DFT results

Task: estimate the rSCAN result for SrZrPd$_2$ (space group P4/mmm, No. 123) (-0.5% biaxial strain in the (001) plane).
Answer: average DOS within approximately ±0.2 eV of the Fermi level 0.623 states/eV per atom and average electron speed at the Fermi level 4.271 10⁵ m/s

Task: estimate the PBEsol result for HfVN$_2$ (space group I4$_1$/amd, No. 141) (remark: not the ground state).
Answer: average DOS within approximately ±0.2 eV of the Fermi level 0.712 states/eV per atom, spin polarization near E$_F$ 41.40 % and maximum local spin moment 0.811 Bohr magnetons

Task: estimate the HSE06 result for VPd$_7$ (space group I4/mmm, No. 139) (+2% uniaxial strain along [110]).
Answer: average DOS within approximately ±0.2 eV of the Fermi level 0.424 states/eV per atom, E(ε) − E(0) 3.242 meV per atom and uniaxial stress (+ tensile, − compressive) 3.347 GPa

Q: What does HSE06 give for TaIr (space group P4/mmm, No. 123) (+1.5% uniaxial strain along [100])?
A: The average DOS within approximately ±0.2 eV of the Fermi level is 0.613 states/eV per atom, the average electron speed at the Fermi level is 7.334 10⁵ m/s, the E(ε) − E(0) is 3.031 meV per atom and the uniaxial stress (+ tensile, − compressive) is 5.058 GPa.

Q: What does PBEsol give for MoTaW$_4$ (space group Cmmm, No. 65)?
A: The average DOS within approximately ±0.2 eV of the Fermi level is 0.400 states/eV per atom, the G$_H$ is 139.2 GPa, the aggregate Young's modulus Y (VRH) is 361.3 GPa, the Hill-averaged Poisson ratio is 0.297, the polycrystalline P-wave velocity is 5.233 km/s and the v$_t$ (polycrystal) is 2.811 km/s.

Q: What does optB88-vdW give for V2AlC MAX phase (space group P63/mmc) (+4.5% uniaxial strain along [1-100], other dimensions held)?
A: The average DOS within approximately ±0.2 eV of the Fermi level is 0.643 states/eV per atom, the E(ε) − E(0) is 23.25 meV per atom and the uniaxial stress (+ tensile, − compressive) is 12.73 GPa.

Q: What does rVV10 give for La$_2$Pd$_2$SiAs (space group P$\bar{6}$m2, No. 187) (at 2 GPa)?
A: The average DOS within approximately ±0.2 eV of the Fermi level is 0.594 states/eV per atom.

Task: estimate the HSE06 result for CoNiGe$_2$Si$_2$ (space group R$\bar{3}$m, No. 166).
Answer: average DOS within approximately ±0.2 eV of the Fermi level 0.147 states/eV per atom

Task: estimate the LDA result for Y$_3$LuB$_4$ (space group Cm, No. 8) (-0.8% biaxial strain in the (001) plane).
Answer: average DOS within approximately ±0.2 eV of the Fermi level 0.662 states/eV per atom

Task: estimate the HSE03+SOC result for NbRuIrCo (space group Pmmm, No. 47) (-0.8% biaxial strain in the (001) plane).
Answer: average DOS within approximately ±0.2 eV of the Fermi level 0.517 states/eV per atom, average electron speed at the Fermi level 5.395 10⁵ m/s, E(ε) − E(0) 2.868 meV per atom and mean in-plane normal stress in the tension-positive convention -4.295 GPa

Task: estimate the LDA (VWN) result for AlNiP (space group P6$_3$/mmc, No. 194).
Answer: average DOS within approximately ±0.2 eV of the Fermi level 0.480 states/eV per atom

Q: What does HSE06 give for β-NiMn (+1.6% uniaxial strain along [110], other dimensions held)?
A: The average DOS within approximately ±0.2 eV of the Fermi level is 0.135 states/eV per atom, the spin polarization near E$_F$ is 100 %, the maximum local spin moment is 4.084 Bohr magnetons, the E(ε) − E(0) is 2.296 meV per atom and the uniaxial stress (+ tensile, − compressive) is 3.822 GPa.

Task: estimate the LDA result for Mo$_2$NiAl$_3$ (space group R$\bar{3}$m, No. 166).
Answer: average DOS within approximately ±0.2 eV of the Fermi level 0.488 states/eV per atom

Task: estimate the vdW-DF3-opt2 result for L21 TiFe$_2$Sn (+1.8% shear strain between [001] and [110]).
Answer: average DOS within approximately ±0.2 eV of the Fermi level 0.276 states/eV per atom, average electron speed at the Fermi level 1.534 10⁵ m/s, E(ε) − E(0) 1.521 meV per atom and shear stress τ 2.009 GPa

Task: estimate the OFR2 result for SrPb$_2$Bi (space group P4/mmm, No. 123) (+1.6% biaxial strain in the (110) plane, other dimensions held) (remark: doubtful).
Answer: average DOS within approximately ±0.2 eV of the Fermi level 0.582 states/eV per atom

Task: estimate the MGGAC result for RuAl (ruthenium aluminide) (space group Amm2, No. 38).
Answer: average DOS within approximately ±0.2 eV of the Fermi level 0.676 states/eV per atom